Simulation summary

According to LDA, WTe2 (Pmn21) has a density of electronic states g(E) within roughly 0.4 eV on either side of the Fermi level of 0.302 states/eV per atom.

According to vdW-DF, MnCoSn$_{2}$ (No. 225) (remark: not the ground state) has a density of electronic states g(E) within roughly 0.4 eV on either side of the Fermi level of 1.179 states/eV per atom, a spin polarisation near the Fermi level of -40.10 % and a largest local magnetic moment (spin contribution) of 2.663 Bohr magnetons.

According to r2SCAN, a neutral Cu vacancy (V$_{\mathrm{Cu}}$) (next to 4 Cu and 4 Ni) in NiCu$_{2}$Al (No. 216) (32 atoms/cell) has a density of electronic states g(E) within roughly 0.4 eV on either side of the Fermi level of 0.414 states/eV per atom.

According to PBEsol, a neutral Pd antisite on the Si site (Pd$_{\mathrm{Si}}$) (next to 8 Pd and 1 Pt) in PtPd$_{5}$Si$_{3}$ (No. 38) (36 atoms/cell) has a density of electronic states g(E) within roughly 0.4 eV on either side of the Fermi level of 0.345 states/eV per atom.

At the PBE+D3(BJ) level, Bi incorporated on the Se sublattice (Bi$_{\mathrm{Se}}$) (site 2 of 3) in NbWSSe$_{3}$ (No. 156) (with 16.7% bismuth) (remark: doubtful) shows a density of electronic states g(E) within roughly 0.4 eV on either side of the Fermi level of 0.509 states/eV per atom.

At the RPBE level, substitutional Ru (Ru$_{\mathrm{Fe}}$) in Fe (No. 139) (sublattice concentration 1/32) shows a density of electronic states g(E) within roughly 0.4 eV on either side of the Fermi level of 1.229 states/eV per atom, a spin polarisation near the Fermi level of 0.40 %, a total magnetic moment per cell of 0.963 Bohr magnetons and a largest local magnetic moment (spin contribution) of 1.857 Bohr magnetons.

According to PBEsol, Ge substituting for As (next to 3 Ga and 1 In) in In2GaSbAs2 (P3m1) (1 in 8) has a density of electronic states g(E) within roughly 0.4 eV on either side of the Fermi level of 0.131 states/eV per atom.

At the r2SCAN level, a neutral As antisite on the Ge site (As$_{\mathrm{Ge}}$) in ZnGeAs$_{2}$ (No. 160) (28 atoms/cell) shows a density of electronic states g(E) within roughly 0.4 eV on either side of the Fermi level of 0.178 states/eV per atom.

At the vdW-DF level, Nb substituting for Hf (site 3 of 3) in Hf5Al2C3 (R-3m) (20% Nb) shows a density of electronic states g(E) within roughly 0.4 eV on either side of the Fermi level of 0.307 states/eV per atom.

According to PBE, Ge incorporated on the As sublattice (Ge$_{\mathrm{As}}$) in SrPtAs (No. 194) (sublattice concentration 1/8) has a density of electronic states g(E) within roughly 0.4 eV on either side of the Fermi level of 0.527 states/eV per atom.

At the r2SCAN level, Sn incorporated on the Ge sublattice (Sn$_{\mathrm{Ge}}$) in A15 Mo$_{3}$Ge (sublattice concentration 1/8) shows a density of electronic states g(E) within roughly 0.4 eV on either side of the Fermi level of 0.489 states/eV per atom.

According to PBE, a neutral Ni vacancy (site 2 of 3) in V13Ni3 (P4/mmm) (32-atom cell) has a density of electronic states g(E) within roughly 0.4 eV on either side of the Fermi level of 1.222 states/eV per atom.

According to PBEsol, a neutral Sb vacancy (V$_{\mathrm{Sb}}$) (9-fold site) in Hf$_{2}$GaSb$_{3}$ (No. 115) (24 atoms/cell) has a density of electronic states g(E) within roughly 0.4 eV on either side of the Fermi level of 0.454 states/eV per atom.

At the PBE level, covellite CuS shows a density of electronic states g(E) within roughly 0.4 eV on either side of the Fermi level of 0.300 states/eV per atom.

At the optB88-vdW level, In incorporated on the Mg sublattice (In$_{\mathrm{Mg}}$) in MgSc$_{4}$CdAl$_{2}$ (No. 166) (sublattice concentration 1/4) shows a density of electronic states g(E) within roughly 0.4 eV on either side of the Fermi level of 0.679 states/eV per atom.

At the r2SCAN level, Al incorporated on the Si sublattice (Al$_{\mathrm{Si}}$) (next to 2 Co and 2 Ni) in CoNi$_{2}$Si$_{6}$ (No. 71) (sublattice concentration 1/24) shows a density of electronic states g(E) within roughly 0.4 eV on either side of the Fermi level of 0.150 states/eV per atom.

At the LDA level, Al$_{2}$Bi$_{2}$Te$_{3}$ (No. 166) shows a density of electronic states g(E) within roughly 0.4 eV on either side of the Fermi level of 0.275 states/eV per atom.

According to r2SCAN, Pd$_{3}$Ni$_{4}$ (No. 166) has a density of electronic states g(E) within roughly 0.4 eV on either side of the Fermi level of 1.017 states/eV per atom, a spin polarisation near the Fermi level of -54.35 % and a largest local magnetic moment (spin contribution) of 1.019 Bohr magnetons.

According to r2SCAN, neutral interstitial Co (Co$_{\mathrm{i}}$) in CoNi$_{2}$S$_{4}$ (No. 141) (28 atoms/cell) has a density of electronic states g(E) within roughly 0.4 eV on either side of the Fermi level of 0.472 states/eV per atom.

According to PBEsol, neutral H at an interstitial site (H$_{\mathrm{i}}$) in D022-TiGa$_{3}$ (36 atoms/cell) has a density of electronic states g(E) within roughly 0.4 eV on either side of the Fermi level of 0.339 states/eV per atom.

At the PBE level, neutral interstitial N (N$_{\mathrm{i}}$) in δ3-MoN (32 atoms/cell) shows a density of electronic states g(E) within roughly 0.4 eV on either side of the Fermi level of 0.430 states/eV per atom.

According to LDA, Cd substituting for Mg (site 3 of 3) in LiMg7 (P-6m2) (under +0.5% of biaxial strain in the (0001) plane, 1 in 21) has a density of electronic states g(E) within roughly 0.4 eV on either side of the Fermi level of 0.381 states/eV per atom.

According to r2SCAN, Au incorporated on the Sn sublattice (Au$_{\mathrm{Sn}}$) (site 2 of 2) in PbSn$_{2}$O$_{3}$ (No. 11) (sublattice concentration 1/8) has a density of electronic states g(E) within roughly 0.4 eV on either side of the Fermi level of 0.099 states/eV per atom.

According to vdW-DF-C09, a Bi substitutional on Mo in MoLaKO₄ (P4/nmm) (sublattice concentration 1/4) has a density of electronic states g(E) within roughly 0.4 eV on either side of the Fermi level of 0.290 states/eV per atom, a spin polarisation near the Fermi level of 40.05 %, a total magnetic moment per cell of 3.643 Bohr magnetons and a largest local magnetic moment (spin contribution) of 0.814 Bohr magnetons.

According to PBE, Bi incorporated on the Ti sublattice (Bi$_{\mathrm{Ti}}$) in TiHfCN (No. 123) (sublattice concentration 1/8) has a density of electronic states g(E) within roughly 0.4 eV on either side of the Fermi level of 0.277 states/eV per atom.

According to r2SCAN, SrPd2As2 (P2/m) has a density of electronic states g(E) within roughly 0.4 eV on either side of the Fermi level of 0.347 states/eV per atom.

At the PBE level, Zr incorporated on the W sublattice (Zr$_{\mathrm{W}}$) (next to 4 Ge and 6 Si) in WSiGe (No. 59) (with 25% zirconium) shows a density of electronic states g(E) within roughly 0.4 eV on either side of the Fermi level of 0.265 states/eV per atom.

At the PBE level, WC-type TaC (No. 187) shows a density of electronic states g(E) within roughly 0.4 eV on either side of the Fermi level of 0.759 states/eV per atom.

According to LDA, RuNi$_{2}$AgAl$_{4}$ (No. 123) has a density of electronic states g(E) within roughly 0.4 eV on either side of the Fermi level of 0.442 states/eV per atom.

At the PBE level, Ag incorporated on the Cu sublattice (Ag$_{\mathrm{Cu}}$) in Au$_{2}$CuSn$_{3}$ (No. 193) (with 16.7% silver) shows a density of electronic states g(E) within roughly 0.4 eV on either side of the Fermi level of 0.368 states/eV per atom.

At the revTPSS level, Li$_{2}$AuGe (No. 216) (remark: doubtful: the k-mesh, or the interpolation on it, may be too coarse) shows a density of electronic states g(E) within roughly 0.4 eV on either side of the Fermi level of 0.241 states/eV per atom.

According to PBE, Nb incorporated on the Ti sublattice (Nb$_{\mathrm{Ti}}$) in B27 TiSi (with 12.5% niobium) (remark: doubtful: the average over energy may be far from the value at the Fermi level itself, and can even change the other way) has a density of electronic states g(E) within roughly 0.4 eV on either side of the Fermi level of 0.432 states/eV per atom.